DFT results

With r²SCAN, we obtain for Sc4IrPt5 (space group C2/m) an electric field gradient Vzz at Ir of -26.6 ×10²¹ V/m², a η of the EFG at Ir of 0.14, an unsigned quadrupole coupling constant (QCC) of Ir of 525 MHz and a highest Ir NQR frequency of 263 MHz.
With r²SCAN, we obtain for IrCu4Zn5 (space group P4/mmm) an electric field gradient Vzz at Ir of 8.75 ×10²¹ V/m², a η of the EFG at Ir of 0.00, an unsigned quadrupole coupling constant (QCC) of Ir of 173 MHz and a highest Ir NQR frequency of 86.3 MHz.
Calculations on Li4GaOsO6 (space group C2) with r²SCAN yield an electric field gradient Vzz at Os of 3.84 ×10²¹ V/m² and a η of the EFG at Os of 0.74.
With r²SCAN, we obtain for Ce2Ni3OsSi4 (space group P-4m2) an electric field gradient Vzz at Os of -11.2 ×10²¹ V/m², a η of the EFG at Os of 0.00, an unsigned quadrupole coupling constant (QCC) of Os of 232 MHz and a highest Os NQR frequency of 116 MHz.
Calculations on Ti2VIr (space group P4_2/mmc) with r²SCAN yield an electric field gradient Vzz at Ir of -4.24 ×10²¹ V/m², a η of the EFG at Ir of 0.65, an unsigned quadrupole coupling constant (QCC) of Ir of 83.7 MHz and a highest Ir NQR frequency of 44.7 MHz.
With r²SCAN, we obtain for Mg2RhIrO6 (space group R3) an electric field gradient Vzz at Ir of 14.6 ×10²¹ V/m², a η of the EFG at Ir of 0.00, an unsigned quadrupole coupling constant (QCC) of Ir of 288 MHz and a highest Ir NQR frequency of 144 MHz.
Calculations on AuSn2Se4 (space group Cc) with r2SCAN+rVV10 yield an electric field gradient Vzz at Au of -31.1 ×10²¹ V/m², a η of the EFG at Au of 0.09, an unsigned quadrupole coupling constant (QCC) of Au of 411 MHz and a highest Au NQR frequency of 206 MHz.
Calculations on Ag2HgGeTe2S2 (space group Fmm2) with r2SCAN+rVV10 yield an electric field gradient Vzz at Hg of -23.5 ×10²¹ V/m², a η of the EFG at Hg of 0.54, an unsigned quadrupole coupling constant (QCC) of Hg of 220 MHz and a highest Hg NQR frequency of 115 MHz.
With r2SCAN+rVV10, we obtain for Hg2Sb3Cl (space group C2/c) an electric field gradient Vzz at Hg of -54.2 ×10²¹ V/m², a η of the EFG at Hg of 0.27, an unsigned quadrupole coupling constant (QCC) of Hg of 507 MHz and a highest Hg NQR frequency of 257 MHz.
Calculations on La3Pd3Au (space group C2/m) with r²SCAN yield an electric field gradient Vzz at Au of 20.8 ×10²¹ V/m², a η of the EFG at Au of 0.95, an unsigned quadrupole coupling constant (QCC) of Au of 275 MHz and a highest Au NQR frequency of 157 MHz.
With r²SCAN, we obtain for HfZrPt (space group Fmmm) an electric field gradient Vzz at Hf of -11.0 ×10²¹ V/m², an unsigned quadrupole coupling constant (QCC) of Hf of 899 MHz and a highest Hf NQR frequency of 174 MHz.
With r²SCAN, we obtain for LaY2Ir (space group Pnma) an electric field gradient Vzz at La of -8.43 ×10²¹ V/m², a η of the EFG at La of 0.01, an unsigned quadrupole coupling constant (QCC) of La of 42.0 MHz, a highest La NQR frequency of 9.00 MHz, an electric field gradient Vzz at Y of -6.00 ×10²¹ V/m² and a η of the EFG at Y of 0.99.